{"formula": "amorphous SiO2 (4.1 OH/nm²)", "case": "etch step (*O)SiF3 + HF(g) → *OH + SiF4(g) (HF breaking the last Si-O back bond, with a neighbouring group of the surface as the proton's relay; once the site has reacted with 1 HF), initial Si site coordination: 3 F at 1.56/1.57/1.57 Å + 1 O at 1.59 Å, A_cell = 1.45 nm²", "xc": "r2SCAN+rVV10", "remark": "one patch of a glass that a learned potential made; one site of one small amorphous model; the surface is metastable, as it has a lower form", "ZPE correction to the adsorption energy before reaction [eV]": 0.09, "ΔZPE of reaction (separated reactants → separated products) [eV]": 0.06}
{"formula": "otherwise H-terminated Si(001)-(2×1)", "case": "reaction SnH4(g) → SnH3* + H* (dissociative adsorption) at neighbouring atoms of two dimers in one row (bare Si and bare Si), 2.36 nm² surface cell", "xc": "r2SCAN+rVV10", "ZPE correction to the adsorption energy of the unreacted adsorbed state [eV]": 0.04, "difference in zero-point energy between the product and the separated reactants (product minus reactants) [eV]": 0.07}